| formula | space group | theory | remark | mixing enthalpy with respect to Cm Al₂PSb and Cm In₂PSb [meV per atom] |
|---|---|---|---|---|
| Al₃InP₂Sb₂ | No. 8 | HISS | doubtful: it includes the strain energy of another functional's geometry | 15.85 |